First-principles data

In<sub>3</sub>Ni<sub>2</sub> (P-3m1), sodium at the nickel position, on 1 of 12 sublattice sites / GGA-PBEsol / electronic density of states near the Fermi level (within about 0.4 eV): 0.351 states/eV per atom
ThBrCl (P21/m) / r2SCAN+D3(BJ) (remark: doubtful) / electronic density of states near the Fermi level (within about 0.2 eV): 0.427 states/eV per atom
MoTiZr<sub>3</sub>C<sub>5</sub> (Cm), neutral vacancy on the carbon sublattice (site 3 of 5), 30 atoms per supercell / GGA-PBEsol / average outward relaxation of the first-neighbor shell around the defect: 0.122 Å / maximum change in position of a host atom: 0.158 Å
Ba3Cu6SiGe2 (C2/m) / GGA-PBEsol / mean atomic volume: 21.1 A^3/atom